Calculated properties

Hg2Zn3S4Se (Cm), Sb substituting for S (site 3 of 4), 1 in 20
functional: DFT (r2SCAN)
energy of substitution: 2.52 eV

ScHfMo4 (F-43m)
functional: DFT (r2SCAN)
lattice parameter along the a axis: 7.554 Å

ThCdNAs (R-3m), neutral point defect Cd_Th, 32-atom cell
functional: hybrid DFT (HSE06)
theoretical energy of the lowest unoccupied state relative to the highest occupied state: 0.000 eV

Te2As2S (R-3m), sheet, 3 layers
functional: r2SCAN+rVV10
theoretical band gap: 0.90 eV

Zr2MoB6 (P6/mmm), (10-10) surface, 18.6 Å film
functional: SG4
density of states within about 0.2 eV of the Fermi energy: 0.425 states/eV per atom

W2Mo3S2Se8 (Cm), nanosheet, 1 layer
functional: HSE06+D3(BJ)
theoretical band gap: 1.97 eV

Hf8C3N2 (C2/m), point defect S_C (site 2 of 2), 1 in 6
functional: r2SCAN+D3(BJ)+SOC
remark: doubtful: it includes the strain energy of another functional's geometry
energy of substitution: 0.53 eV

YPdGe2 (C2/m), Ni substituting for Pd, 1 in 8
functional: hybrid DFT (HSE06)
remark: doubtful: the cells may differ in a second way, such as a distortion that only some of them made, so their differences needn't come from the stated change
energy of substitution: 0.42 eV

(10-10)-oriented Ti3IrCo2 surface (P-3m1), 3.7 Å film
functional: DFT (r2SCAN)
remark: doubtful
vacuum work function: 3.73 eV

YCuF6 (R-3)
functional: DD-PBE0
remark: doubtful
theoretical largest energy gap near the Fermi level: 5.837 eV

HgAs2 (P-3m1)
functional: vdW-DF3-opt2
theoretical band gap: 0.00 eV

Ti2Rh (I4/mmm)
functional: DFT (PBEsol)
density of states within about 0.4 eV of the Fermi energy: 0.632 states/eV per atom

(10-10)-oriented Mg2NiSi surface (P63/mmc), 10.6 Å film
functional: hybrid DFT (HSE06)
remark: doubtful: it includes the strain energy of another functional's geometry
surface energy γ: 1.42 J/m^2

ZrTa4C5 (I4/mmm), neutral point defect V_Ta (site 1 of 2), 50-atom cell, from the pure elements
functional: hybrid DFT (HSE06)
remark: doubtful: it includes the strain energy of another functional's geometry
formation energy E_f: 4.82 eV

Zr3Ge2 (P4/mbm)
functional: hybrid DFT (HSE06)
density of states within about 0.4 eV of the Fermi energy: 0.581 states/eV per atom

Pt7Ag6 (R-3m)
functional: DFT (r2SCAN)
heat of formation: -0.02 eV/atom